{"compound": "amorphous In-Ga-Zn oxide (In:Ga:Zn = 3:2:1)", "system": "Zn atom (bonded to 4 O at 1.94 to 2.02 Å), defect-free, quenched sample 7", "method": "DFT-r2SCAN", "remark": "such values missed their lab check; a learned potential made the glass", "⁶⁷Zn quadrupolar coupling constant C_Q [MHz]": 13.4, "electric-field-gradient (EFG) asymmetry η": 0.88}
{"compound": "C diffusion along the Σ11 (332)[1-10] symmetric tilt grain boundary in fcc Cu", "method": "RPBE", "remark": "the same calculation in r2SCAN missed its lab check", "ΔE_sub of C relative to the most stable C state there [eV]": 0.79, "relative energy of interstitial C, referenced to the most stable C state there [eV]": 0.00}
{"compound": "the reaction WO2* → WO* + O* on Si-terminated tetragonal WSi2(112) precovered with 12.1 O per nm²", "system": "1.24 nm² cell", "method": "optB88-vdW//rev-vdW-DF2", "remark": "the same calculation in rev-vdW-DF2 missed its lab check on clean surfaces' barriers; the surface itself rearranges; the layer rearranges into a higher form than its reference, and a lower one may exist; may include a further rebuilding of the surface; no saddle, and the path may rise further", "height of the proposed path's energy maximum above the individually adsorbed products [eV]": 0.89}
{"compound": "sphalerite-type CdTe", "system": "germanium atom occupying a cadmium lattice site, spin-polarized, total moment 1 μB at charge state +1 and 0 μB at charge state 0", "method": "DFT-HSE06", "remark": "such values missed their lab check", "PL FWHM (0 K, electron capture, initial charge +1) [eV]": 0.15, "luminescence band width at 0 K for capture of a hole by the defect with charge 0 [eV]": 0.14}
{"compound": "substitutional chlorine impurity (Cl_O) in amorphous In-Ga-Zn-O of composition In:Ga:Zn = 4:2:3", "system": "charge +1, as a chloride ion, with Cl bonded to In at 2.60 Å, In at 2.64 Å, Zn at 2.68 Å, In at 2.69 Å", "method": "DFT-r2SCAN", "remark": "a learned potential made the glass", "highest harmonic frequency from a partial Hessian of the defect atoms only [cm⁻¹]": 258, "q_Bader of that Cl [e]": -0.66}
{"compound": "third transition structure on the aqueous HF2⁻ pathway for Si-Si bond breaking in SiF3-SiH2SiH3 as a cluster model of silicon", "system": "3 further explicit waters, etchant at 1 mol/L, associative path; at this point: Si-Si breaks and H transfer", "method": "ωB97M-V/SMD//B3LYP-D4", "Si-Si WBO (bond to leaving group)": 0.20, "IAO partial charge of the central Si [e]": 2.01, "leaving-silicon IAO charge [e]": -0.30}
{"compound": "interstitial O near the interfaces of HfO2 over SiO2 on Si(001)", "system": "0.1 Å into the amorphous SiO2 from interface 2, the first interface of SiO2 with HfO2, bonded to 1 Hf + 1 O + 1 Si at charge 0, bonded to 1 Hf + 1 Si at charge -2", "method": "TASK", "remark": "one site in one model; shallow levels aren't counted; the defect moves or rebonds away from this site; its depth differs with its charge", "stable defect charge state q from VBM to CBM of Si [e]": -2}
{"compound": "H/W(100) (single adatom)", "method": "RPBE", "remark": "the same calculation in r2SCAN+rVV10 missed its lab check on barriers", "minimum activation energy for surface diffusion by hopping [eV]": 0.410, "activation energy for adatom hopping in the second easiest direction [eV]": 0.638}
{"compound": "bare Al(111)", "system": "ordered monolayer of the sulfonic acid C8H18O3S (R-SO3H → RSO3* + ½ H2, R = octyl)", "method": "BEEF-vdW on rev-vdW-DF2 geometries", "remark": "this kind of calculation missed its lab check", "coverage Γ of lowest E per molecule (tested at 3.63, 4.15 and 4.84) [molecules/nm²]": 3.63}
{"compound": "otherwise bare AlN(10-10)", "system": "reaction Mg(C5H5)2(g) + NH2* → NH(MgC5H5)* + C5H6(g) (exchange with a surface group; the two bonds swap partners) at a surface Al atom, next to an H-covered N atom, in-plane cell area 1.23 nm²", "method": "r²SCAN+rVV10", "remark": "crowded by its periodic images", "change in the transition-state energy on including ZPE, versus separated reactants [eV]": -0.04}
{"compound": "diamond cubic Si", "space_group": "Fd-3m, no. 227", "system": "complex of a substitutional gold impurity and a substitutional bismuth impurity, charge-state-specific ground-state geometry", "method": "DFT-HSE06", "remark": "the spin is unsure", "Fermi level above EV at which the stable charge state changes between +1 and 0, for a hydrostatic volume change of -1.5% [eV]": 0.245, "Fermi level above EV at which the stable charge state changes between +1 and 0, for a hydrostatic volume change of +1.5% [eV]": 0.255, "charge transition level ε(+1/0) relative to the VBM at -2% biaxial strain in the (001) plane, most favorable defect orientation [eV]": 0.254, "charge transition level ε(+1/0) relative to the VBM at +2% biaxial strain in the (001) plane, most favorable defect orientation [eV]": 0.040, "CTL (+1/0) from the valence band edge at -1% strain, [110] uniaxial loading, most favourable orientation [eV]": 0.162, "CTL (+1/0) from the valence band edge at +1% strain, [110] uniaxial loading, most favourable orientation [eV]": 0.185}
{"compound": "slab model of the antipolar orthorhombic Pbca ZrO2 (100) surface (free-standing, 6 cation layers)", "system": "1 adsorbed HCl per face per 27 Å² surface unit cell, indices based on a 10.1 × 5.3 × 5.1 Å unit cell", "method": "HSE06 on r²SCAN+rVV10 geometries", "remark": "not checked against measurements; the bare film is only metastable; sensitive to the arrangement of H", "ΔIP vs. bare film (bulk VBM reference, mean of both surfaces) [eV]": 0.64}
{"compound": "diamond (C)", "system": "complex of a substitutional silicon impurity and a carbon self-interstitial, charge-state-specific ground-state geometry", "method": "DFT-HSE06", "Fermi level above EV at which the stable charge state changes between 0 and -2, for a hydrostatic volume change of -1.5% [eV]": 3.841, "Fermi level above EV at which the stable charge state changes between 0 and -2, for a hydrostatic volume change of +1.5% [eV]": 3.839, "charge transition level ε(0/-2) relative to the VBM at -2% biaxial strain in the (001) plane, most favorable defect orientation [eV]": 3.577, "charge transition level ε(0/-2) relative to the VBM at +2% biaxial strain in the (001) plane, most favorable defect orientation [eV]": 3.554, "CTL (0/-2) from the valence band edge at -1% strain, [110] uniaxial loading, most favourable orientation [eV]": 3.747, "CTL (0/-2) from the valence band edge at +1% strain, [110] uniaxial loading, most favourable orientation [eV]": 3.748}
{"compound": "theta-Al2O3", "system": "complex of a nitrogen atom occupying an oxygen lattice site and a nitrogen atom occupying an oxygen lattice site, charge -1, spin 1/2, on the O site with 3 Al at a mean 1.79 Å and the O site with 3 Al at a mean 1.79 Å, about C2h symmetry, nucleus: O with 3 Al at 1.78 to 1.87 Å, 2.92 Å from the atom with the most spin, mean of 4 alike", "method": "DFT-HSE06", "remark": "this charge is never the stable one", "a_iso(¹⁷O) [MHz]": -2.14, "anisotropic ¹⁷O hyperfine coupling constant b (A∥ = a + 2b) [MHz]": -1.14, "CQ(¹⁷O) [MHz]": 3.00, "EFG asymmetry (Vxx − Vyy)/Vzz": 0.14, "spin-up minus spin-down electron count in the atom's Voronoi cell [electrons]": 0.006, "p-orbital spin population in the atom's PAW sphere [electrons]": 0.004}
{"compound": "clean MgO(100)", "system": "ordered monolayer of the sulfonic acid C12H26O3S (R-SO3H → RSO3* + H*, R = dodecyl, H* on a surface anion), packing density 3.79 molecules/nm², 1 per supercell", "method": "rev-vdW-DF2", "remark": "this kind of calculation missed its lab check; such tilts were far too large", "off-normal tilt of the molecular chains [degrees]": 49}
{"compound": "α-cristobalite SiO2(101) slab carrying 4.9 NH2 per nm² of surface", "system": "Cl atom (in AlCl2; bonded to Al; one of 2 alike) of the adsorbed product of the step N-H* + AlCl3 → N-AlCl2* + HCl, θ = 0.61 nm⁻²", "method": "r²SCAN on r²SCAN+rVV10 geometries", "remark": "one of several forms of this termination; the surface is metastable, as it has a lower form; the product may have lower forms", "ground-state QTAIM charge of Cl [e]": -0.82, "final-state partial charge on Cl from Bader analysis, including the charge of the core hole [e]": 0.02, "gain in QTAIM electron population of the adsorbate due to the core hole (exaggerates the charge transfer)": 0.13}